amorphous In-Ga oxide (In:Ga = 2:1), In atom (neighbours O at 2.03, 2.07, 2.16, 2.19 and 2.21 Å; nearest metal Ga at 2.96 Å; 2.46 Å from the defect) at an O vacancy (charge +1; the missing O was bonded to 4 In; nearest metals In at 2.1 Å, In at 2.2 Å, In at 2.4 Å, In at 2.5 Å and Ga at 3.4 Å) | LAK on r²SCAN geometries (remark: a learned potential made the glass; it may ionize in a larger cell; this form is never the stable one in HSE06) | site-projected s spin magnetisation (PAW sphere): 0.006 electrons | p component of the local spin magnetization in the PAW sphere: 0.003 electrons | l = 2 spin population in the atom's PAW augmentation sphere: 0.001 electrons
gas-phase dissociative ionization e⁻ + CH3CO → CH2=C=O + H⁺ + 2 e⁻, parent molecule: acetyl radical | ωB97M-V//ωB97X-D3(BJ) (remark: not checked against measurements) | thermodynamic threshold energy at 0 K: 15.21 eV
(111)-stacked superlattice of perovskite-structured SrTiO3 and BaTiO3, 3 and 1 cation planes in turn, stress-free, space group Cm, pseudocubic axes a ≤ b ≤ c | PBEsol (remark: the same calculation in PBEsol on the r2SCAN+rVV10 structure missed its lab check; its symmetry isn't settled) | a-axis high-frequency permittivity ε∞: 6.19 | optical dielectric constant along the b axis: 6.14 | ε∞ (E ∥ c): 6.11
rock salt Al0.75Sc0.25N with Mg on 6.25% of the cation sites and compensating vacancies on 2.08% of the N sites, stress-free, one quasi-random Al33Sc12Mg3N47 cell | r²SCAN+rVV10 | N effective coordination number: 5.7 | average bond length of N: 2.078 angstrom
Ta⁻ + Br dissociation channel of gas-phase TaBr⁻ | ωB97M-V//ωB97X-D3(BJ) (remark: not checked against measurements; includes a large, rough spin-orbit shift; an atom's spin-orbit lowering may be too small) | reaction energy for dissociation at 0 K: 4.99 eV
the gas-phase ion-pair formation e⁻ + ScCl3(NH3) → ScCl3⁻ + NH3⁺ + e⁻ | CCSD(T)//ωB97X-D3(BJ) (remark: not checked against measurements) | thermodynamic threshold energy at 0 K: 10.04 eV
a-SiC:H with 42 at.% H (modeled as Si40C44H60), reaction Si-CH3 + NH3 → Si-NH2 + CH4 of one molecule with one Si-CH3 bond, at a representative 1.89 Å Si–C bond, with the attacked Si coordinated by 4 C, and the leaving C by 3 H and 1 Si at 111°, 111° and 112° to that bond | r²SCAN+rVV10 (remark: this method missed its lab check on reaction energies; the glass is a bond-switching model) | free energy change of the reaction at 25 °C with the by-product evolved as gas and every gaseous species at 1 bar: -0.70 eV | free energy change of the reaction at 400 °C with the by-product evolved as gas and every gaseous species at 1 bar: -0.64 eV | free energy change of the reaction at 900 °C with the by-product evolved as gas and every gaseous species at 1 bar: -0.57 eV
zinc-blende InP (space group F-43m), interstitial Ag | HSE06 (remark: a lower state may be missing; this method missed its lab check) | highest stable charge state: 1 e | lowest stable defect charge state: 0.00 e